DFT results

When hexagonal Mg₃PtAl₃Ge₂ [P6̄2m] is calculated with PBEsol, the mass per unit volume is 5.22 g/cm³, the energy above the lowest-energy combination of other phases is -20 meV atom⁻¹ and the density of states at the Fermi energy is 0.19 per eV per atom.
We ran r²SCAN on tetragonal AgZn₂BO₄ [I4̄2m] and found that its mass per unit volume is 6.25 g/cm³, its energy above the lowest-energy combination of other phases is 45 meV atom⁻¹ and its atomisation energy per atom is 4.52 eV per atom.
We ran r²SCAN on hexagonal Ta₄CoC₂ [P6₃/mmc] and found that its mass per unit volume is 14.10 g/cm³, its energy above the lowest-energy combination of other phases is 123 meV atom⁻¹, its atomisation energy per atom is 7.87 eV per atom and its density of states at the Fermi energy is 0.32 per eV per atom.
When orthorhombic CaPdIn₂ [Cmcm] is calculated with r²SCAN, the mass per unit volume is 6.87 g/cm³, the energy above the lowest-energy combination of other phases is -42 meV atom⁻¹, the atomisation energy per atom is 3.46 eV per atom and the density of states at the Fermi energy is 0.39 per eV per atom.
We ran r²SCAN on chalcopyrite copper aluminum telluride and found that its mass per unit volume is 5.25 g/cm³, its energy above the lowest-energy combination of other phases is -37 meV atom⁻¹ and its atomisation energy per atom is 3.43 eV per atom. Experimentally, CuAlTe2 (I-42d) has a density of 5.5 g/cm³ (chalcopyrite).
We ran r2SCAN+rVV10 on cubic ordered Mg₀.₅Zn₀.₅Ag [Fm3̄m] and found that its mass per unit volume is 7.78 g/cm³, its energy above the lowest-energy combination of other phases is 3 meV atom⁻¹, its atomisation energy per atom is 2.59 eV per atom and its density of states at the Fermi energy is 0.25 per eV per atom.
When InTi4S8 [F-43m] is calculated with r²SCAN, the mass per unit volume is 3.54 g/cm³, the energy above the lowest-energy combination of other phases is 2 meV atom⁻¹, the atomisation energy per atom is 4.88 eV per atom and the density of states at the Fermi energy is 0.13 per eV per atom.
When tetragonal Y₂Os₅P₂ [P4/mmm] is calculated with PBEsol, the mass per unit volume is 13.86 g/cm³, the energy above the lowest-energy combination of other phases is 478 meV atom⁻¹ and the density of states at the Fermi energy is 1.11 per eV per atom.